Bi6SbO12 [R-3] by DFT (r2SCAN) => closest Sb–O contact distance 2.00 Å, closest Bi–O contact distance 2.19 Å
Sr2Zn2In [Cmmm] by DFT (r2SCAN) => shortest Zn–Zn bond length 2.59 Å, closest Zn–In contact distance 3.09 Å, closest Sr–Zn contact distance 3.29 Å
V6RuGa [Pm-3] by DFT (r2SCAN) => shortest V–V bond length 2.33 Å, closest V–Ru contact distance 2.64 Å, closest V–Ga contact distance 2.66 Å
Cs4AuHF2 [P2/m] by r²SCAN+rVV10 => closest Cs–F contact distance 2.95 Å, closest Cs–H contact distance 3.26 Å, closest Cs–Au contact distance 3.39 Å